r2SCAN gives Al<sub>4</sub>Ru<sub>5</sub>Ta [P4/mmm, #123] a phonon resistivity ρ<sub>ph</sub> perpendicular to c at T = 300 K of 10.26 micro-ohm cm, a c-axis electron-phonon resistivity at 300 K of 35.07 micro-ohm cm, a λ<sub>e</sub>-ph of 0.350 and an electron mean free path at 300 K of 10.05 nm.